Computed values

Within PBEsol, BaLaMgSbO6 (Pc, #7) is found to have a shear modulus of 72 GPa and a Young's modulus of 183 GPa.

CaHg2Cd2O4(OH)Cl (P6_3mc, #186) was studied in HSE06+D3, where its volume equals 16.1 Å³/atom.

Ti2IrTl (I4/mmm, #139) was studied in r2SCAN, where its formation energy equals -0.46 eV/atom.

Within r²SCAN+rVV10, Na6HgTe3 (I4/mmm, #139) is found to have a theoretical band gap of 1.66 eV.

Within r2SCAN, the (11-21) surface of HfCo3B2 (P6/mmm) (no spin) is found to have a work function of 4.75 eV.

Pd4Pb (R-3m) was studied in r2SCAN, where its net magnetic moment equals 0.00 μB/atom.

Within r2SCAN, HfTiPbN (P-6m2) is found to have a volume of 16.3 Å³/atom.

The (010) surface of Y3GeSi4 (Amm2) was studied in RPBE, where its adsorption energy of N by RPBE equals -0.29 eV.